1. Ti on Al sites at the (211) twin boundary in θ-CuAl2, one solute atom per 0.74 nm²: DFT-r2SCAN (remark: not checked against measurements) segregation energy from a substitutional site in bulk CuAl2 (negative if bound) (most stable site) -0.57 eV